DFT results

Within DFT-PBE, a (001)-oriented tetragonal germanium dioxide surface (film thickness 7.2 Å) (remark: doubtful: it includes the strain energy of another functional's geometry) is found to have a surface energy of 1.89 J/m2.
Within MACE-MPA-0+D3(BJ) (machine-learned potential), a (110)-oriented alpha-ytterbium dihydride surface (film thickness 5.9 Å) is found to have a surface energy of 1.27 J/m2.
Within PET-OMat-S (machine-learned potential), a (001)-oriented C11b niobium disilicide surface (film thickness 12.2 Å) is found to have a surface energy of 1.77 J/m2.
The (001) surface of C54 TiSi2 in Fddd (10.6 Å film) was studied in DFT-PBEsol, where its surface energy equals 2.14 J/m2.
Within SevenNet-0 (machine-learned potential), a (11-20)-oriented ordered Mg0.5Cd0.25Zn0.25O surface in R-3m (film thickness 4.6 Å) is found to have a surface energy of 1.68 J/m2.
Within DFT-PBEsol, the (110) surface of monoclinic Nb6C5 in C2/m (9.1 Å film) (remark: doubtful: it includes the strain energy of another functional's geometry) is found to have a surface energy of 3.15 J/m2.
In experiments on Bi (phase not stated), the mean surface energy is 0.5 J/m² (513 K). a (11-20)-oriented rhombohedral bismuth surface in R-3m (film thickness 6.8 Å) was studied in DFT-PBEsol, where its surface energy equals 0.49 J/m2.
Within DFT-PBE, a (11-20)-oriented Ag2Cu3Cl4Br surface in R3m (film thickness 5.9 Å) is found to have a surface energy of -0.06 J/m2.